First-principles data

r2SCAN+rVV10 predicts that Hf3Zn2Ga10Al in C2 (remark: with most of the surface rearranged) has an elongation of the equilibrium shape of 1.03, a flatness of the equilibrium shape of 1.09, a share of the equilibrium shape on its main form of face of 20 %, a mean surface energy of the equilibrium shape of 1.23 J/m², a formation energy of a 5 nm particle of -0.128 eV per atom and a sphericity of the equilibrium shape of 0.93.

r2SCAN meta-GGA gives As1 Ba1 In1 in No. 62 an elongation of the equilibrium shape of 1, a flatness of the equilibrium shape of 1.01, a share of the equilibrium shape on its main form of face of 32 %, a mean surface energy of the equilibrium shape of 0.55 J/m², a formation energy of a 5 nm particle of -0.870 eV per atom and a sphericity of the equilibrium shape of 0.93.

r2SCAN+rVV10 gives La4 O2 Si1 in No. 63 an elongation of the equilibrium shape of 1.05, a flatness of the equilibrium shape of 1.23, a share of the equilibrium shape on its main form of face of 22 %, a mean surface energy of the equilibrium shape of 0.95 J/m², a formation energy of a 5 nm particle of -1.827 eV per atom and a sphericity of the equilibrium shape of 0.95.

r2SCAN meta-GGA gives C1 Hf5 Sn3 in No. 193 an elongation of the equilibrium shape of 1.14, a flatness of the equilibrium shape of 1, a share of the equilibrium shape on its main form of face of 44.9 %, a mean surface energy of the equilibrium shape of 1.55 J/m², a formation energy of a 5 nm particle of -0.374 eV per atom and a sphericity of the equilibrium shape of 0.94.

r2SCAN+rVV10 predicts that Mg2PtGa in P63/mmc has an elongation of the equilibrium shape of 1, a flatness of the equilibrium shape of 1.24, a share of the equilibrium shape on its main form of face of 23 %, a mean surface energy of the equilibrium shape of 1.305 J/m², a formation energy of a 5 nm particle of -0.505 eV per atom and a sphericity of the equilibrium shape of 0.96.

r2SCAN+rVV10 predicts that La6TaO12 in R-3 has an elongation of the equilibrium shape of 1.08, a flatness of the equilibrium shape of 1, a share of the equilibrium shape on its main form of face of 72 %, a mean surface energy of the equilibrium shape of 0.84 J/m², a formation energy of a 5 nm particle of -3.457 eV per atom and a sphericity of the equilibrium shape of 0.87.

r2SCAN meta-GGA predicts that N1 Ti3 V3 in No. 227 has an elongation of the equilibrium shape of 1, a flatness of the equilibrium shape of 1, a share of the equilibrium shape on its main form of face of 44 %, a mean surface energy of the equilibrium shape of 2.207 J/m², a formation energy of a 5 nm particle of -0.319 eV per atom and a sphericity of the equilibrium shape of 0.96.

r2SCAN+rVV10 gives Cd1 Li2 Se4 Sn1 in No. 121 (remark: with most of the surface rearranged) an elongation of the equilibrium shape of 1, a flatness of the equilibrium shape of 1.2, a share of the equilibrium shape on its main form of face of 32 %, a mean surface energy of the equilibrium shape of 0.58 J/m², a formation energy of a 5 nm particle of -0.793 eV per atom and a sphericity of the equilibrium shape of 0.95.